Calculated properties

We ran r2SCAN+U, scaled to measurement on SrCdZnF$_6$ [Aea2, No. 41] (ion: Mn2+, site: Cd) and found that its r²SCAN+U emission energy E$_{em}$ of Mn²⁺ is 2.28 eV.
We ran PBE on Zr-doped Ir Σ5(210) GB (2 dopant atoms) and found that its separation work is 4.84 J/m^2, its segregation energy E$_{seg}$ is -1.33 eV per solute, its grain boundary embrittling potency is -0.216 eV per solute and its segregation energy for the most loosely bound solute is -1.39 eV.
We ran r2SCAN on LiAlO$_2$ (110) [I$\bar{4}$2d, No. 122] and found that its surface energy is 1.82 J/m^2.
We ran VASP (PBE) on SV⁰ in 3C-SiC with cap C and side Ge and back Sn at (−2, +2, +2)% strain and found that its fine-structure parameter D is 1590 MHz, its rhombic ZFS parameter is 126 MHz, its isotropic hyperfine coupling of ¹³C at C1 is 62.1 MHz and its ¹³C anisotropic hyperfine parameter b (C1 site) is 15.0 MHz.